Computed values

When SnGeSe4 (space group C2) is calculated with r²SCAN, the maximum phonon frequency at Γ (simulation cell) is 295.5 1/cm and the E$_{mix}$ (ref. GeSe$_2$ and SnSe$_2$, both I$\bar{4}$2d) is -1.800 meV atom⁻¹.
When beryllium telluride (space group P4$_2$/mnm) is calculated with r²SCAN+D3(BJ), the maximum phonon frequency at Γ (simulation cell) is 513.9 1/cm.